DFT results

formula  case  theory  remark  log10 of the uptake rate ratio, surface-oxidized TiN versus SiO2, 150 °C  log10 of the uptake rate ratio, surface-oxidized TiN versus SiO2, 250 °C
TiN(111), with a full layer of O in the places of the next N, and H on one O in three versus amorphous SiO2 with 4.1 OH per nm²  initial uptake of HfCl4 after the inhibitor bis(dimethylamino)dimethylsilane (100 Pa; a layer with a one-molecule gap in each cell wherever it stays), precursor at 10 Pa  transition-state theory on rev-vdW-DF2//r2SCAN+rVV10 (no better than guessing on published processes)  this method missed its lab check on sticking probabilities; first steps on ideal surfaces, not a film's selectivity; one patch of a glass that a learned potential made; the slab has a lower form; this approach missed its lab check on selectivity; uptake on SiO2 may be too high; uptake on oxidised TiN is rough  2.3  2.8